First-principles data

r2SCAN run on hexagonal FeInO3 finished: maximum local moment m_max = 3.68 μ_B, spontaneous magnetization = 0.00 T, energy by which FM order is favored over the best competing order = -272 meV per magnetic atom
r2SCANh run on alpha-quartz-type GaAsO4 (P3121) finished: static dielectric constant κ = 6
r2SCAN run on rutile tin dioxide (P42/mnm, tetragonal) finished: largest eigenvalue of κ_lat (r2SCAN, phonon BTE, T = 300 K) = 59.83 W/(m·K)
r2SCAN run on Cu2MgSiTe4 (I-42m, tetragonal), (001)-oriented surface (remark: may be polar) finished: surface energy = 0.9 J m-2
r2SCAN+rVV10 run on Cu3GeSe4 (I-42m, tetragonal), (213)-oriented surface finished: surface energy = 0.7 J m-2
r2SCAN run on Ta2Al4C5 (R-3m, rhombohedral), (0001)-oriented surface finished: E_vac − EF = 3.7 eV
r2SCAN run on 6H-LiBa3Ir2O9, (11-20)-oriented surface finished: surface energy = 0.7 J m-2
r2SCAN, on the structure from r2SCAN, of the electrons alone, at long wavelengths run on wurtz-stannite Li2CdGeS4 finished: refractive index from the r2SCAN meta-GGA = 2.131, optical birefringence from the r2SCAN functional = 0.117
r2SCAN+U run on NiSnF6 (R-3, rhombohedral), (01-12)-oriented surface (remark: may be polar) finished: surface energy = 1.6 J m-2
r2SCAN run on Y8TiN6 (R-3, rhombohedral) finished: volume = 18 Å^3/atom
a photodiode's simulation (drift-diffusion, with HSE06's gap and AMSET on r2SCAN's bands) run on BaSr2O3 (P-3m1) finished: photodiode cut-off frequency = 2.40 GHz, η × f_3dB = 2.40 GHz, photocurrent density at saturation = 412.3 A/cm², quantum efficiency at a wavelength of 248 nm = 100 %
HSE06 run on KGeON (Pca21) finished: computed min. direct gap = 4.47 eV, computed band-gap energy (incl. SOC) = 4.47 eV
r2SCAN run on Cs3Au7 (Cmmm, orthorhombic) finished: mass density = 10.22 g cm⁻³, formation energy with respect to competing phases = -17 meV/atom, E_coh per atom = 2.91 eV per atom, DOS at the Fermi level = 0.21 per eV per atom
r2SCAN run on SmFe2Ge2 (I4/mmm), (103) surface finished: surface energy = 1.2 J m-2
r2SCAN run on V6CoNi (Pm-3, cubic), (221)-oriented surface, no spin finished: E_vac − EF = 3.9 eV
HSE06 run on LiRuF6 (R-3, rhombohedral) finished: computed min. direct gap = 3.71 eV